DFT results

Within DFT (PBEsol), Fr5HCl4 (I4/m, No. 87) is found to have a modulus of rigidity (Hill average) of 6.22 GPa, a Hill-averaged Young's modulus of 16.04 GPa, an elastic modulus C11 of 26.64 GPa, an elastic modulus C12 of 7.18 GPa and an elastic modulus C13 of 3.80 GPa.
Cd3Pt4Li (I4/mmm, No. 139) was studied in PET-OMAD-S (machine-learned potential), where its modulus of rigidity (Hill average) equals 48.03 GPa, its Hill-averaged Young's modulus equals 129.8 GPa, its elastic modulus C11 equals 194.3 GPa, its elastic modulus C12 equals 109.0 GPa, its elastic modulus C13 equals 131.4 GPa and its elastic modulus C33 equals 178.2 GPa.